First-principles data

Y₄AlSe₂ in Cmcm by HISS → computed band gap 0.00 eV
AgCu₃Al₃ in R3m, (112̄0) slab, 6.9 Å thick by mBEEF → electron work function 4.28 eV
Pt₂NiCuAl₂ in R3m by r²SCAN → unit-cell edge length a 4.029 Å, unit cell dimension c 20.61 Å
LiMnAs in P4/nmm, neutral Mn-on-Li antisite (MnLi), 24-atom simulation cell by LDA → density of states within about 0.4 eV of the Fermi energy 0.448 states/eV per atom, degree of spin polarisation around EF -17.98 %, total spin moment ms of the cell 4.049 μ_B, largest local spin magnetic moment μ_spin 3.543 μ_B